Computed values

Crystal; Space group; Case; Functional; Remark; Surface energy γ [J m⁻²]
Au2Ag8Zn; C2/m; (001) surface, 12.3 Å film; LDA; doubtful: it includes the strain energy of another functional's geometry; 1.59
tetragonal Zn3Al intermetallic; P4/mmm; (110) surface plane, 11.8 Å film; HSE06; doubtful: it includes the strain energy of another functional's geometry; 0.92